Calculated properties

According to DFT-HSE06, molybdenum at the aluminum position (MoAl) in alpha-alumina (charge 0, spin 3/2, about C3 symmetry, nucleus: Al with 6 O at 1.85 to 2.00 Å, 3.53 Å from the atom with the most spin, mean of 3 alike) (remark: the isotropic part lacks core polarization) has a smallest-magnitude principal component of A(²⁷Al) of 4.59 MHz, an intermediate-magnitude principal value of the ²⁷Al hyperfine tensor of 4.67 MHz and a largest-magnitude principal value of the ²⁷Al hyperfine tensor of 6.75 MHz.
According to DFT-HSE06, Ca on Al's site next to Ge on Al's site in wurtzite AlN (P63mc) (charge +1, spin 1/2, about C1 symmetry, nucleus: Al with 4 N at 1.86 to 1.90 Å, 1.9 Å from the atom with the most spin, the higher in isotropic coupling's size of 2 such) (remark: the isotropic part lacks core polarization) has a smallest-magnitude principal component of A(²⁷Al) of -25.9 MHz, an intermediate-magnitude principal value of the ²⁷Al hyperfine tensor of -28.0 MHz and a largest-magnitude principal value of the ²⁷Al hyperfine tensor of -28.9 MHz.